Simulation summary

Task: estimate the DFT-r2SCAN result for Ba2Ir3Cd (R-3m).
Answer: volume 21.6 Å³/atom